Within r²SCAN+rVV10, ZrCp(NMe2)3 adsorbed on amorphous SiO2 with 4.1 Si-CH3 per nm² (molecularly adsorbed at 0.69 per nm²) (remark: not checked against measurements; one small patch, and a learned potential made the glass) is found to have a binding energy to the surface (negative if bound) of -0.78 eV.
adsorption structure of SnCl₄ on bare, non-hydroxylated α-Al₂O₃(0001) (molecularly adsorbed at 0.73 per nm²) was studied in HSE06-D3//r²SCAN+rVV10 (remark: not checked against measurements; partly dissociated, with a bond stretched by over 18%; at best metastable, as a reacted form is lower in r2SCAN+rVV10), where its binding energy to the surface (negative if bound) equals -2.79 eV.
MgCp2 adsorbed on Si(100)-(2×1), with one H on each dimer atom (molecularly adsorbed at 0.85 per nm²) was studied in rev-vdW-DF2//r²SCAN+rVV10 (remark: not checked against measurements), where its binding energy to the surface (negative if bound) equals -0.47 eV.
Within RPA+rSE@PBEsol//r²SCAN+rVV10, AlCl₃ on hydroxylated monoclinic HfO₂(001) with 7.6 bridging OH per nm² (molecularly adsorbed at 0.95 per nm²) (remark: not checked against measurements; counts from the monomer, though the vapour can be largely dimers; at best metastable, as a reacted form is lower in r2SCAN+rVV10) is found to have a binding energy to the surface (negative if bound) of -2.69 eV.